## Fe1 Rh2 Zr3 in P4/mmm
DFT-r2SCAN results
optical absorption per unit volume of a small spherical particle in water between 400 and 700 nm: 15 μm²/μm³
optical absorption per unit volume of a small spherical particle in water between 700 and 1350 nm: 5.7 μm²/μm³

## Au6 Sc1 Y1 in C2/m
DFT-r2SCAN results
optical absorption per unit volume of a small spherical particle in water between 400 and 700 nm: 25 μm²/μm³
optical absorption per unit volume of a small spherical particle in water between 700 and 1350 nm: 5.1 μm²/μm³

## Ag4 Mg2 Sr3 in C2/m
DFT-r2SCAN results
optical absorption per unit volume of a small spherical particle in water between 400 and 700 nm: 35 μm²/μm³
optical absorption per unit volume of a small spherical particle in water between 700 and 1350 nm: 4.8 μm²/μm³

## Au5 In3 in Cmmm
DFT-r2SCAN results
optical absorption per unit volume of a small spherical particle in water between 400 and 700 nm: 12 μm²/μm³
optical absorption per unit volume of a small spherical particle in water between 700 and 1350 nm: 2.0 μm²/μm³

## Ga2 Rh4 Sc1 Y1 in P4/mmm
DFT-r2SCAN results
optical absorption per unit volume of a small spherical particle in water between 400 and 700 nm: 16 μm²/μm³
optical absorption per unit volume of a small spherical particle in water between 700 and 1350 nm: 4.6 μm²/μm³

## Ba1 Sn2 Zn2 in I4/mmm
DFT-r2SCAN results
optical absorption per unit volume of a small spherical particle in water between 400 and 700 nm: 14 μm²/μm³
optical absorption per unit volume of a small spherical particle in water between 700 and 1350 nm: 4.1 μm²/μm³

## Ca2 Ga1 Si1 in P21/m
DFT-r2SCAN results
optical absorption per unit volume of a small spherical particle in water between 400 and 700 nm: 14 μm²/μm³
optical absorption per unit volume of a small spherical particle in water between 700 and 1350 nm: 5.3 μm²/μm³

## Ag8 Cu1 Ga2 in C2/m
DFT-r2SCAN results
optical absorption per unit volume of a small spherical particle in water between 400 and 700 nm: 20 μm²/μm³
optical absorption per unit volume of a small spherical particle in water between 700 and 1350 nm: 2.1 μm²/μm³

## Ca3Zn2Ga3 in Cmcm
DFT-r2SCAN results
optical absorption per unit volume of a small spherical particle in water between 400 and 700 nm: 20 μm²/μm³
optical absorption per unit volume of a small spherical particle in water between 700 and 1350 nm: 5.9 μm²/μm³

## Ga1 La1 Ni1 Pd1 in P-3m1
DFT-r2SCAN results
optical absorption per unit volume of a small spherical particle in water between 400 and 700 nm: 20 μm²/μm³
optical absorption per unit volume of a small spherical particle in water between 700 and 1350 nm: 7.0 μm²/μm³

## Y3Ru2Zn9 in Immm
DFT-r2SCAN results
optical absorption per unit volume of a small spherical particle in water between 400 and 700 nm: 21 μm²/μm³
optical absorption per unit volume of a small spherical particle in water between 700 and 1350 nm: 4.4 μm²/μm³

## Fe2 Ge1 Ta1 in Fm-3m
DFT-r2SCAN results
optical absorption per unit volume of a small spherical particle in water between 400 and 700 nm: 8.2 μm²/μm³
optical absorption per unit volume of a small spherical particle in water between 700 and 1350 nm: 4.3 μm²/μm³